C2H7As in P-1; r²SCAN+D4; volume: 10.2 Å³/atom
strontium copper aluminum silicide (SrCuAl2Si) in P4/nmm; PBE; formation energy: -0.34 eV/atom